the gas-phase dissociative electron attachment e⁻ + BMe2(iPr) → BMe(iPr) + CH3⁻ | r2SCAN-D4//ωB97X-D3(BJ) (remark: not checked against measurements) | Eth (thermochemical, 0 K) 4.20 eV
gas-phase dissociative ionization e⁻ + MoCl3(PMe3) → MoCl2(PMe3) + Cl⁺ + 2 e⁻ | B2GP-PLYP-D3(BJ)//ωB97X-D3(BJ) (remark: not checked against measurements; a ground state's spin is unsure) | Eth (thermochemical, 0 K) 16.57 eV
gas-phase dissociative ionization e⁻ + InMe(SiH3) → In(SiH3) + CH3⁺ + 2 e⁻ | PBE0-D3(BJ)//ωB97X-D3(BJ) (remark: not checked against measurements) | Eth (thermochemical, 0 K) 11.26 eV
gas-phase dissociative ionization e⁻ + La(vinyl)Cl2 → La(vinyl)Cl + Cl⁺ + 2 e⁻ | ωB97M-V//ωB97X-D3(BJ) (remark: not checked against measurements) | Eth (thermochemical, 0 K) 18.43 eV